[r²SCAN] B4C (Cm, no. 8), Ar_i center (remark: the guest may have taken a host atom's site): dNN(Ar–C) at q = +2 = 1.71 Å, dNN(Ar–C) at q = 0 = 1.73 Å, dNN(Ar–C) at q = -2 = 1.75 Å